DFT results

[DFT-PBE] rhombohedral Hf4C3N (R-3m), +1% equibiaxial strain in (0001), other strain components zero: density of states within about 0.2 eV of the Fermi energy = 0.149 states/eV per atom, E(ε) − E(0) = 4.549 meV atom⁻¹, mean in-plane normal stress in the tension-positive convention = 5.897 GPa
[DFT-PBEsol] Zn2AsBr (P3m1): E_f = -0.34 eV atom⁻¹